- AgMnCrO5 (C2/c): r2SCAN+rVV10 magnetic moment 0.50 Bohr magnetons per atom